DFT results

compound	space group	method	remark	ΔE_mix vs. Pmm2 U4B3C5 and Pmm2 Ce4B3C5 [meV atom⁻¹]
orthorhombic Ce3UB3C5	#25	r2SCAN meta-GGA	doubtful: the cell and its end members may not have kept one structure	17.99